Computed values

compound, case, method, remark, mean bond distance of the stretching bonds [Å]
OH-terminated α-cristobalite SiO2(101) with 4.9 single Si-OH groups per nm², "band of the Mo-N stretch of NH2 bonded to Mo (mixed with the motion of the slab's own bonds; one mode per cell) at the reacting site after the step O-MoOCl3* + NH3 → O-MoOCl2(NH2)* + HCl (earlier: MoOCl4 binds at O-H and loses Cl as HCl), A_cell = 1.6 nm²", PBEsol, the product may have lower forms, 1.897